DFT results

Measurements on In0.5Ga0.5As (alloy) find a band gap of 0.8 eV (polycrystal, 100 K, direct, n = 5e16 to 2.5e18 cm-3, photoconductivity). At the HSEsol level, a (11-20)-oriented CuPt-type In0.5Ga0.5As surface (t_film = 6.3 Å) shows a calculated bandgap energy of 0.92 eV.

According to MACE-MPA-0 (machine-learned potential), an O-for-N substitution (ON) (next to 4 Ga) in Ga2AlN3 (P3m1) (+4.5% equibiaxial strain in (0001) ∥ cubic {111}, replacing 1 in every 12) has a substitution energy of -2.12 eV.

According to r²SCAN, a neutral native Ge interstitial (Ge_i) in PbSi2Ge3 (P3m1) (24-atom host supercell, chemical potentials taken from the elemental phases) (remark: doubtful: it includes the strain energy of another functional's geometry) has a defect formation enthalpy ΔHf of 1.47 eV.

According to HSE06@PBE, ordered Si1.5Ge0.5C (C2221) has a calculated bandgap energy of 0.97 eV.

According to PBEsol, ordered Hg0.2Zn0.8S (R3m) has a formation enthalpy of -0.66 eV atom⁻¹.

At the PET-OMat-S (machine-learned potential) level, B20 RuGe shows an average volume per atom of 14.6 Å³/atom.

At the r²SCAN level, Ge2SiC (P3m1) shows an average volume per atom of 16.5 Å³/atom.

According to PBE, the (100) surface of TiNbGeSi3 (C2) (8.4 Å film) has an electronic DOS in a window of about ±0.2 eV centered on the Fermi energy of 0.563 states/eV per atom.

At the PBEsol level, Ce2NAs (R-3m) (remark: without LO-TO splitting) shows a highest optical phonon frequency at Γ of 281 cm^-1.

According to PBE, a (010)-oriented ordered PbS0.2Se0.8 surface (Immm) (t_film = 6.2 Å) has an electron affinity χ of 3.16 eV.

At the r2SCAN+D4 level, a neutral P vacancy (site 2 of 2) in Al4P3As (Amm2) (32-atom cell) shows a total magnetization of the cell of 1 μB and a maximum local spin moment of 0.079 μB.

According to PBE, a Ta-for-Nb substitution (TaNb) in TiNbN2 (Pmm2) (site fraction 1/8) has a unit-cell edge length a of 2.795 Å, a b of 2.929 Å, a unit-cell parameter c of 5.080 Å, an average of the 6 shortest interatomic distances from the doping site of 2.195 Å and a volumetric strain based on volume per atom of 0.038 %.

According to PBEsol+D3(BJ), a (10-10)-oriented layered hexagonal AlN surface (t_film = 11.4 Å) (remark: doubtful: it includes the strain energy of another functional's geometry) has a specific surface energy of 2.46 J/m2.

According to PBE, RuNiAl2 (P4/mmm) has an average volume per atom of 12.9 Å³/atom.

According to PBEsol, a neutral Al-on-Cu antisite (AlCu) in PtNiCuAl3 (P4mm) (24 atoms/cell) has an electronic DOS in a window of about ±0.4 eV centered on the Fermi energy of 0.307 states/eV per atom.

According to PET-OMAD-S (machine-learned potential), a neutral H interstitial in spinel MgGa2O4 (Fd-3m) (28-atom cell, from the pure elements) has a defect formation enthalpy ΔHf of 1.86 eV.